Simulation summary

Cs2ZnO2 (Ibam)
functional: optB86b-vdW+U
theoretical bandgap energy: 2.2 eV

Ba2Sr3Pt (C2/m)
functional: HISS
theoretical bandgap energy: 0.0 eV

Ti3VNiZn (Imm2)
functional: DFT (PBEsol)
theoretical bandgap energy: 0.0 eV

Cu2SnS3 (Imm2), -1% (001) biaxial strain
functional: r2SCAN-L
theoretical bandgap energy: 0.0 eV

chalcopyrite AgGaS2 (I-42d), -4.5% biaxial strain in the (001) plane
functional: HSE06 hybrid DFT
theoretical bandgap energy: 2.3 eV
observed: unstrained AgGaS2 (chalcopyrite, I-42d): band gap = 2.7 eV (298 K)

Be5Se2Te3 (I-4m2)
functional: HSE06 hybrid DFT
theoretical bandgap energy: 2.6 eV

WO3 (P2_1/c), shear strain of +2.4% between the [001] and [010] directions
functional: M06-SX
theoretical bandgap energy: 3.7 eV
observed: unstrained WO3 (phase not stated): band gap = 2.7 eV (indirect, approximate)

Li2Pd3O4 (Immm)
functional: HSE06 hybrid DFT
theoretical bandgap energy: 1.8 eV